formula; case; method; remark; C 1s BE (vs. E_vac of the adsorbate-free surface, one-point calibration to experiment) [eV]
amorphous SiO2 with a surface Si-CH3 density of 4.1 nm⁻²; "C atom (in C2H6In; bonded to 3 H and In; one of 2 alike) of reacted InMe3 (split into C2H6In (on O) and CH3 (on Si)), adsorbate coverage of 0.69 per nm²"; HSE06 ΔSCF on r2SCAN+rVV10 geometries; "its lab check passed, but had no case like this; one small patch, and a learned potential made the glass; other products may be lower"; 289.27